First-principles data

WC gives HfTiPd4 in Cmmm (remark: doubtful: it includes the strain energy of another functional's geometry) an energy of mixing ΔE_mix (reference states: TiPd2 and HfPd2, both in space group I4/mmm) of 10.98 meV atom⁻¹.